DFT results

| compound | space group | case | method | remark | result |
|---|---|---|---|---|---|
| Bi2Sb4SeTe8 | Cm, no. 8 | - | r2SCAN+D3(BJ) | - | ΔHf -0.2 eV atom⁻¹ |
| Lu4Se3S | Pm-3m | - | LDA | - | DOS within ~0.4 eV of EF 0.480 states/eV per atom |
| YAl6 | P4/nbm, no. 125 | La_Y center, substituted fraction x = 1/4 | optB88-vdW | - | DOS within ~0.4 eV of EF 0.281 states/eV per atom |
| Cd4ZnSTe4 (100) | Imm2, no. 44 | 6.7 Å thick film | r2SCAN | doubtful: the cells may differ in a second way, such as a distortion that only some of them made, so their differences needn't come from the stated change | calculated electronic band gap 1.6 eV |
| magnesium orthovanadate | Cmce, no. 64 | Ag_Mg center (site 2 of 2), substituted fraction x = 1/6 | r2SCAN | - | net spin magnetic moment per cell 1 μ_B; highest spin magnetic moment among all atomic sites 0.470 μ_B |
| Ga4Al2P3As3 | Pm, no. 6 | neutral Ga_Al center (site 2 of 2), 24-atom supercell, referenced to the pure elements | PET-OMAD-S (machine-learned potential) | - | defect formation energy 0.3 eV |
| Hf4AuGeN2 | P-6m2 | neutral Au vacancy, 32-atom cell | r2SCAN+SOC | - | DOS within ~0.4 eV of EF 0.396 states/eV per atom |
| Mg4Pd5Bi (101) | P4/mmm, no. 123 | 9.5 Å thick film | PBEsol | - | DOS within ~0.2 eV of EF 0.455 states/eV per atom |